DFT results

4H-silicon carbide, vacancy–vacancy defect pair (V$_\text{C}$–V$_\text{C}$), 4H polytype, charge -1, spin 1/2, on the quasi-cubic site of C and the quasi-cubic site of C, about C1 symmetry, nucleus: C with 4 Si at 1.88 to 1.90 Å, 1.88 Å from the atom with the most spin by r2SCAN on HSE06 geometries (remark: in a test radical the isotropic part was over 25% off the all-electron value) => A$_{iso}$(¹³C) 21.7 MHz, ¹³C anisotropic hyperfine parameter b (A∥ = a + 2b) 3.56 MHz